First-principles data

* TiTaAl4 [F222]: PBEsol net magnetic moment 0.00 μB per atom
* CdZn4SSe4 [R3m], -1.5% uniaxial deformation along [0001]: PET-OMAD-S (machine-learned potential) volume 22.6 Å³ per atom
* Ir3Co [Cmmm], under biaxial strain of +1.5% in the (001) plane: PBEsol longest distance from Co to its first shell of neighbours 2.694 Å, strain normal to the (001) plane -0.766 %
* PbSi2C3 [I-4m2]: PET-OMat-S (machine-learned potential) volume 12.8 Å³ per atom
* YSc2Al3N6 [Amm2]: mBJ mean electron effective mass 0.53 electron masses
* LuTa3O9 [P21/m], -0.75% biaxial strain in the (100) plane: PBEsol (remark: doubtful) mean electron effective mass 1.07 electron masses
* AlBN2 [R3m], under biaxial strain of -2% in the (0001) plane: HSE06@PBE calculated smallest direct gap 5.261 eV
* Sn2LaTaO6 [C2/m]: PBEsol mean electron effective mass 0.41 electron masses
* CuAlSSe [R3m], under biaxial strain of -2.25% in the (11-20) plane: PBE lowest optical phonon at the zone centre (negative if imaginary) 53.52 cm⁻¹
* Pt2Cu3 [P-3m1], fixed Pt2Al3 cell: r2SCAN (remark: doubtful) density of states within about 0.2 eV of the Fermi level 0.679 states/eV per atom
* SnGe [F-43m]: r2SCAN density of states at the Fermi level 0.005 states/eV per atom
* GeSi2 [I-4m2], under biaxial strain of -0.5% in the (001) plane: Tersoff (force field) lowest optical phonon at the zone centre (negative if imaginary) 150.5 cm⁻¹
* BaPbF4 [P4/nmm]: HSE06@PBE calculated smallest direct gap 5.178 eV
* TaNbP2O10 [Pm]: PBE mean electron effective mass 2.63 electron masses
* FeB-type TiSi [Pnma], +2.4% biaxial strain in the (001) plane: r2SCAN (remark: doubtful) density of states within about 0.2 eV of the Fermi level 0.283 states/eV per atom
* GaAlP2 [P3m1], -0.5% uniaxial deformation along [0001]: PBE (remark: doubtful) mean electron effective mass 0.16 electron masses
* Hg4SSeTe2 [Pm]: B3PW91 (remark: doubtful: the k-mesh, or the interpolation on it, may be too coarse) calculated smallest direct gap 0.527 eV
* Ge3Sn [P63mc]: GFN1-xTB (tight binding) lowest optical phonon at the zone centre (negative if imaginary) 29.59 cm⁻¹
* Sc3Fe2AlO9 [Cmmm]: PBEsol density 4.800 g/cm³, mean distance to the nearest neighbour 1.902 Å, lattice constant a 5.087 Å, lattice constant b 15.62 Å, lattice constant c 3.635 Å, mean distance from the Sc site to its 12 nearest neighbours 2.558 Å
* HfZrO4 [P-4m2]: MS2 calculated smallest direct gap 4.735 eV
* HfZrN2 [P-6m2], -3.6% biaxial strain in (0001), no Poisson relaxation: PBEsol density of states within about 0.2 eV of the Fermi level 0.264 states/eV per atom, energy relative to the unstrained cell 69.41 meV/atom, mean in-plane stress, positive in tension -28.33 GPa
* Sn3GeO8 [Cmmm], +1% uniaxial deformation along [010]: HSE06@PBE calculated band gap 2.63 eV
* MnGeO2 [P4mm]: rev-vdW-DF2 net magnetic moment 0.92 μB per atom
* Zn4S3Te [P3m1]: AM05 mean electron effective mass 0.14 electron masses
* Ta3Nb3Br16 [Cm], under biaxial strain of +1% in the (001) plane: HSE06 (remark: doubtful: the step to a band edge, which was taken from another method's bands, may not hold here) calculated smallest direct gap 0.168 eV
* HfMoN2 [P-3m1], under biaxial strain of -1.5% in the (0001) plane: PBE strain normal to the (0001) plane 0.748 %
* PbGeSeTe [R3m]: MACE-MPA-0 (machine-learned potential) elastic constant C44 17.11 GPa, Poisson's ratio (Hill average) 0.285, longitudinal speed of sound in a polycrystal 2.718 km/s, transverse speed of sound in a polycrystal 1.489 km/s, elastic Debye temperature 160.2 K
* wurtzite GaAs [P63mc]: LDA bulk modulus 73 GPa [lab value: GaAs (F-43m): bulk modulus 76.9 GPa (extrapolated to 0 K)]
* CrMn4Co10Ge5 [R-3m]: PBE largest spin moment on one atom 3.070 μB
* PdNi3GeSi3 [Pm]: PBEsol formation energy -0.53 eV per atom
* Ge2GaSb3Se8 [C222]: MACE-MPA-0 (machine-learned potential) formation energy -0.19 eV per atom
* PtPdS4 [P2/m]: PBE density of states within about 0.2 eV of the Fermi level 0.194 states/eV per atom